Calculated properties

Nb₃WO₈ (space group Cmmm)
functional: DFT (PBEsol)
density of electronic states g(E) within roughly 0.4 eV on either side of the Fermi level: 0.447 states/eV per atom

Ni₂AgIn (space group P6̄m2), +1.5% (0001) biaxial strain
functional: DFT-LDA
density of electronic states g(E) within roughly 0.4 eV on either side of the Fermi level: 0.735 states/eV per atom

Nb₂C (space group Pnma), +1.6% uniaxial deformation along [010]
functional: vdW-DF-cx
density of electronic states g(E) within roughly 0.4 eV on either side of the Fermi level: 0.491 states/eV per atom
strain energy per atom: 4.057 meV atom⁻¹
uniaxial stress σ (positive in tension): 5.283 GPa

Pd₇Ge₂Si₂ (space group P3m1)
functional: r2SCAN meta-GGA
density of electronic states g(E) within roughly 0.4 eV on either side of the Fermi level: 0.296 states/eV per atom

GaB₅N₃P₃ (space group P3m1), at 3 GPa
functional: rev-vdW-DF2
density of electronic states g(E) within roughly 0.4 eV on either side of the Fermi level: 0.101 states/eV per atom

W2MoS9 (space group Cmmm)
functional: r2SCAN meta-GGA
density of electronic states g(E) within roughly 0.4 eV on either side of the Fermi level: 0.520 states/eV per atom

ordered Zr₀.₂₅Hf₀.₇₅Si₂ (space group Cm)
functional: DFT (PBEsol)
density of electronic states g(E) within roughly 0.4 eV on either side of the Fermi level: 0.247 states/eV per atom

Ta6NbC7 (space group R-3m)
functional: WC
density of electronic states g(E) within roughly 0.4 eV on either side of the Fermi level: 0.321 states/eV per atom